DFT results

We ran PBE on Ta2NbCN2 [Amm2] (remark: without LO-TO splitting) and found that its highest-frequency Γ mode without LO–TO splitting is 746 cm^-1.

When a (10-10) slab of HfSi [P63/mmc] (15.9 Å thick layer) is calculated with WC (remark: doubtful: it includes the strain energy of another functional's geometry), the E_surf is 1.5 J/m2.

When a neutral missing Ge atom (v_Ge) (next to 2 S and 3 Se) in a sheet of Ge4SSe3 (supercell size: 32 atoms, reference: pure elements) is calculated with LDA (remark: doubtful), the defect formation enthalpy ΔHf is 1.1 eV.

When Si substituting for As (site 2 of 4) in GaAl5As6 [Pmm2] (1 in 12) is calculated with r2SCAN (remark: doubtful: it includes the strain energy of another functional's geometry), the substitution energy E_sub is 2.2 eV.

When the (100) surface of ZrWTe8 [P422] (13.2 Å film) is calculated with PBE, the electronic density of states near the Fermi level (within about 0.2 eV) is 0.578 states/eV per atom.

We ran PBEsol on the (11-20) surface of AlBN2 [P3m1] (7.1 Å film) and found that its mean NN distance is 1.592 Å, its film thickness (nucleus to nucleus) is 5.993 Å and its minimum interatomic distance is 1.437 Å.

We ran r2SCAN on a 2D form of SnPbGe6S3Se5 (remark: doubtful: it relaxed to a cell whose proportions differ from the given one's by over 8%) and found that its hole effective mass (harmonic mean over directions) is 0.770 m0 and its mixing energy relative to isostructural Sn2Ge6S3Se5 and Pb2Ge6S3Se5 sheets is -0.992 meV atom⁻¹.

When WGeSi [I4mm] is calculated with PET-OMAD-S (machine-learned potential), the bulk modulus is 200 GPa.